Computed values

[r²SCAN] InGaZnO₄ (amorphous, low density, 4.75 g/cm³), O atom (bonded to 1 Ga and 2 Zn; 3.61 Å from the defect) at interstitial H (charge -1; as a hydroxyl; nearest metals Zn at 2.5 Å, In at 2.6 Å, Zn at 2.6 Å, In at 3.0 Å and Zn at 3.0 Å) (remark: such values missed their lab check; a learned potential made the glass; it may ionize in a larger cell; metals trap two of the electrons, and in HSE06 such forms are almost never as stable as charge +1): oxygen-17 quadrupolar coupling C_Q = 4.62 MHz, EFG asymmetry parameter η = 0.71